Calculated properties

compound & system & theory & remark & result \\
\hline
a shorted capacitor of polar (Pca21) Hf0.5Zr0.5O2 (001) between Ti-ended TiN(111) electrodes & 8 cation planes thick, ordered alloy, rock-salt TiN strained to fit the film, abrupt single-domain model, polarization counted from cubic fluorite, with Sc in place of all the outermost cations and 1/2 O removed for each outermost cation at its top interface, polarized away from the top interface & PBEsol with a finer k-mesh on r²SCAN+rVV10 geometries & the same calculation in HSE06 missed its lab check; the film became distorted at an interface & electron Schottky barrier height with polarization pointing away from the interface 1.77 eV; electron Schottky barrier height with polarization pointing toward the interface 0.29 eV; hole SBH at the interface on the tail side of the polarization vector 2.25 eV; hole injection barrier at the electrode to which the polarization points 3.73 eV \\
metal-ferroelectric-metal stack of (111)-oriented Pca2_1 Hf$_{0.5}$Zr$_{0.5}$O$_{2}$ and Ir(111) electrodes at zero bias & 6 cation planes thick, ordered alloy, fcc Ir strained to fit the film, abrupt single-domain model, polarization counted from cubic fluorite, with 1/2 F added for each outermost cation at its top interface, polarized toward the top interface & HSE06 band edges on the r²SCAN+rVV10 line-up & this method missed its lab check & electron Schottky barrier height with polarization pointing away from the interface 2.63 eV; electron Schottky barrier height with polarization pointing toward the interface 2.90 eV; hole SBH at the interface on the tail side of the polarization vector 3.17 eV; hole injection barrier at the electrode to which the polarization points 2.90 eV \\
shorted metal-ferroelectric-metal structure of Pca2_1 HfO$_{2}$(111) with Ru(0001) as top and bottom electrodes & 6 cation planes thick, hcp Ru strained to fit the film, abrupt single-domain model, polarization counted from cubic fluorite, with 1/2 O removed for each outermost cation at its top interface, polarized away from the top interface & LDA on r²SCAN+rVV10 geometries & the same calculation in HSE06 missed its lab check & electron Schottky barrier height with polarization pointing away from the interface 1.58 eV; electron Schottky barrier height with polarization pointing toward the interface 1.93 eV; hole SBH at the interface on the tail side of the polarization vector 2.70 eV; hole injection barrier at the electrode to which the polarization points 2.35 eV \\
short-circuited RuAl(110)/Hf$_{0.5}$Zr$_{0.5}$O$_{2}$(001)/RuAl(110) capacitor with a ferroelectric Pca2_1 film & 8 cation planes thick, ordered alloy, CsCl-type RuAl strained to fit the film, abrupt single-domain model, polarization counted from cubic fluorite, with 1/2 O removed and 1/2 N added for each outermost cation at its top interface, polarized away from the top interface & RPBE on r²SCAN+rVV10 geometries & the same calculation in HSE06 missed its lab check & electron Schottky barrier height with polarization pointing away from the interface 1.45 eV; electron Schottky barrier height with polarization pointing toward the interface 1.48 eV; hole SBH at the interface on the tail side of the polarization vector 2.70 eV; hole injection barrier at the electrode to which the polarization points 2.67 eV \\
a shorted capacitor of wurtzite AlN (0001) between Pt(111) electrodes & 8 cation planes thick, fcc Pt strained to fit the film, abrupt single-domain model, with 1/3 N added for each outermost cation at its top interface, polarized away from the top interface & PBEsol on r²SCAN+rVV10 geometries & the same calculation in HSE06 missed its lab check; an electrode reconstructed & electron Schottky barrier height with polarization pointing away from the interface 2.14 eV; electron Schottky barrier height with polarization pointing toward the interface 3.00 eV; hole SBH at the interface on the tail side of the polarization vector 2.11 eV; hole injection barrier at the electrode to which the polarization points 1.25 eV \\
tetragonal BaTiO$_{3}$(001) thin film (space group P4mm) with platinum (001) top and bottom electrodes shorted together & 17 cation planes thick, ending in TiO2, fcc Pt strained to fit the film, abrupt single-domain model, with Hf in place of all the outermost cations at its top interface, polarized toward the top interface & r²SCAN+rVV10 & the same calculation in HSE06 missed its lab check & electron Schottky barrier height with polarization pointing away from the interface 0.36 eV; electron Schottky barrier height with polarization pointing toward the interface 0.63 eV; hole SBH at the interface on the tail side of the polarization vector 1.87 eV; hole injection barrier at the electrode to which the polarization points 1.60 eV \\
a shorted capacitor of wurtzite Al0.67Sc0.33N (0001) between Pt(111) electrodes & 8 cation planes thick, ordered alloy with zigzag chains of the rarer cation, fcc Pt strained to fit the film, single domain, with 1/3 O added for each outermost cation at its top interface, polarized toward the top interface & LDA on r²SCAN+rVV10 geometries & the same calculation in HSE06 missed its lab check; an interface reacted & electron Schottky barrier height with polarization pointing away from the interface 1.32 eV; electron Schottky barrier height with polarization pointing toward the interface 0.67 eV; hole SBH at the interface on the tail side of the polarization vector 1.20 eV; hole injection barrier at the electrode to which the polarization points 1.85 eV \\
shorted thin-film capacitor of wurtzite-structured Al$_{0.67}$Sc$_{0.33}$N(0001) with Ti-terminated TiN(111) as top and bottom electrodes & 8 cation planes thick, ordered alloy with zigzag chains of the rarer cation, rock-salt TiN strained to fit the film, single domain, with In in place of all the outermost cations at its top interface, polarized away from the top interface & LDA on r²SCAN+rVV10 geometries & the same calculation in HSE06 missed its lab check; the electrode is strained by up to 5.6%; an interface reacted & electron Schottky barrier height with polarization pointing away from the interface 1.53 eV; electron Schottky barrier height with polarization pointing toward the interface 1.30 eV; hole SBH at the interface on the tail side of the polarization vector 1.12 eV; hole injection barrier at the electrode to which the polarization points 1.35 eV \\
tetragonal P4mm BaTiO$_{3}$ (001) grown on a SrO-terminated SrRuO$_{3}$(001) bottom electrode and capped with an Au(001) top electrode, in short circuit & 17 cation planes thick, ending in TiO2, cubic perovskite SrRuO3 and fcc Au strained to fit the film, abrupt single-domain model, polarized away from the top interface & PBEsol on r²SCAN+rVV10 geometries & the same calculation in HSE06 missed its lab check; sensitive to the k-mesh; a band edge is near the Fermi level in r2SCAN+rVV10, so carriers may spill into the film & electron Schottky barrier height with polarization pointing away from the interface 0.09 eV; electron Schottky barrier height with polarization pointing toward the interface 0.00 eV; hole SBH at the interface on the tail side of the polarization vector 1.74 eV; hole injection barrier at the electrode to which the polarization points 1.83 eV \\
shorted metal-ferroelectric-metal structure of Pca2_1 Hf$_{0.5}$Zr$_{0.5}$O$_{2}$(001) with Mo(110) as top and bottom electrodes & 8 cation planes thick, ordered alloy, bcc Mo strained to fit the film, abrupt single-domain model, polarization counted from cubic fluorite, with Ti in place of the metal of the electrode's first plane at its top interface, polarized away from the top interface & r²SCAN+rVV10 & the same calculation in HSE06 missed its lab check & electron Schottky barrier height with polarization pointing away from the interface 1.06 eV; electron Schottky barrier height with polarization pointing toward the interface 1.62 eV; hole SBH at the interface on the tail side of the polarization vector 3.56 eV; hole injection barrier at the electrode to which the polarization points 2.99 eV \\
short-circuited capacitor of monoclinic P21/c HfO$_{2}$ (001) between O-terminated RuO$_{2}$(100) electrodes & 8 cation planes thick, clamped to the polar phase's lattice, twofold axis a along the polar phase's long axis, rutile RuO2 strained to fit the film, single domain & r²SCAN+rVV10 & the same calculation in HSE06 missed its lab check; an electrode reconstructed; an interface reacted & interfacial E$_{C}$ − E$_{F}$ (top and bottom average) 3.07 eV; hole barrier height averaged over both interfaces 1.56 eV \\
a shorted capacitor of tetragonal (P4mm) PbZr0.5Ti0.5O3 (001) between TiC(001) electrodes & 17 cation planes thick, ending in (Zr,Ti)O2, ordered alloy, rock-salt TiC strained to fit the film, abrupt single-domain model & RPBE on r²SCAN+rVV10 geometries & the same calculation in HSE06 missed its lab check; the electrode is strained by up to 7.7%; carriers spilled into the film in r2SCAN+rVV10, so barriers and fields reflect a pinned band edge, not the interface & electron Schottky barrier height with polarization pointing away from the interface 0.94 eV; electron Schottky barrier height with polarization pointing toward the interface -0.20 eV; hole SBH at the interface on the tail side of the polarization vector 1.56 eV; hole injection barrier at the electrode to which the polarization points 2.70 eV \\
a shorted capacitor of tetragonal (P4mm) PbTiO3 (001) between Ru-ended RuAl(001) electrodes & 16 cation planes thick, ending in TiO2 below and PbO above, CsCl-type RuAl strained to fit the film, abrupt single-domain model, polarized away from the top interface & spin-polarized r²SCAN+rVV10 on geometries relaxed without spin & the same calculation in HSE06 missed its lab check; the electrode is strained by up to 8.0%; carriers spilled into the film in r2SCAN+rVV10, so barriers and fields reflect a pinned band edge, not the interface & electron Schottky barrier height with polarization pointing away from the interface 0.34 eV; electron Schottky barrier height with polarization pointing toward the interface -0.23 eV; hole SBH at the interface on the tail side of the polarization vector 1.67 eV; hole injection barrier at the electrode to which the polarization points 2.25 eV \\
a shorted capacitor of polar (Pca21) ZrO2 (001) between W(110) electrodes & 8 cation planes thick, bcc W strained to fit the film, abrupt single-domain model, polarization counted from cubic fluorite, with 1/2 O added and 1/2 H added for each outermost cation at its top interface, polarized away from the top interface & PBEsol with a finer k-mesh on r²SCAN+rVV10 geometries & the same calculation in HSE06 missed its lab check & electron Schottky barrier height with polarization pointing away from the interface 1.17 eV; electron Schottky barrier height with polarization pointing toward the interface 1.63 eV; hole SBH at the interface on the tail side of the polarization vector 2.67 eV; hole injection barrier at the electrode to which the polarization points 2.21 eV \\
shorted metal-ferroelectric-metal structure of Pca2_1 Hf$_{0.5}$Zr$_{0.5}$O$_{2}$(001) with W(110) as top and bottom electrodes & 8 cation planes thick, ordered alloy, bcc W strained to fit the film, abrupt single-domain model, polarization counted from cubic fluorite, with Sc in place of all the outermost cations and 1/2 O removed for each outermost cation at its top interface, polarized away from the top interface & PBEsol on r²SCAN+rVV10 geometries & the same calculation in HSE06 missed its lab check & electron Schottky barrier height with polarization pointing away from the interface 2.11 eV; electron Schottky barrier height with polarization pointing toward the interface 1.75 eV; hole SBH at the interface on the tail side of the polarization vector 1.94 eV; hole injection barrier at the electrode to which the polarization points 2.30 eV \\